DFT results

At the scalar-relativistic CCSD(T) level, a pair of neutral Au and Hg atoms in vacuum (ΔE = E_pair − ΣE_atom, lowest electronic state identified) (remark: not checked against measurements; less sure, as one determinant describes the pair poorly) shows an interaction energy (1.2 Å apart) of 161.9 eV.